formula & case & method & remark & result \\
\hline
In_5/GaAs(110) (clean surface) & minimum-energy configuration found, non-reacted with the surface & rev-vdW-DF2 & the same calculation in r2SCAN+rVV10 missed its lab check; a larger cell may hold a lower, longer shape & energy per atom to break the cluster up completely into isolated adatoms on the surface 0.29 eV; energy cost of splitting off one atom as an isolated adatom 0.35 eV; energy released per atom on forming the adsorbed cluster from free gas-phase atoms (positive if exothermic) 2.20 eV; fragmentation energy into adsorbed clusters of 3 and 2 atoms 0.54 eV \\
Pt 3-atom cluster on dimerized Si(100)-(2×1) carrying a single H on every dimer atom & lowest-energy isomer located, incl. any surface reaction & rev-vdW-DF2 & the same calculation in r2SCAN+rVV10 missed its lab check; an atom lies within the surface; another search's cluster is lower in this method; it reacts with the surface, and a lower structure may well be missing & energy per atom to break the cluster up completely into isolated adatoms on the surface 0.47 eV \\
3-atom titanium cluster supported on monolayer PtSe₂ in the 1T phase & lowest-energy isomer located, incl. any surface reaction & rev-vdW-DF2 & the same calculation in r2SCAN+rVV10 missed its lab check; an atom lies within the surface; it reacts with the surface, and a lower structure may well be missing & energy per atom to break the cluster up completely into isolated adatoms on the surface 0.63 eV; E_f/atom, referenced to the bulk metal -1.26 eV; energy released per atom on forming the adsorbed cluster from free gas-phase atoms (positive if exothermic) 6.64 eV \\